First-principles data

PtNi3 in R-3m, no. 166 / HISS / electronic DOS in a window of about ±0.2 eV centered on the Fermi energy 0.199 states/eV per atom / spin polarization near EF 16.61 % / maximum atom-resolved spin moment 1.192 Bohr magnetons